Calculated properties

7-cation-layer free-standing (0001) slab of hexagonal wurtzite ZnO (P63mc), 2×2 cell, with 2 × (OH⁻ added on the positive face and H⁺ added on the negative face), doped with 1 In for Zn and 1 N for O per 36 Å² cell, dopants in the middle layers
functional: r²SCAN+rVV10
remark: not checked against measurements
nearest In–N separation: 2.03 Å
mean bond-vector change far from the dopant atoms: 0.01 Å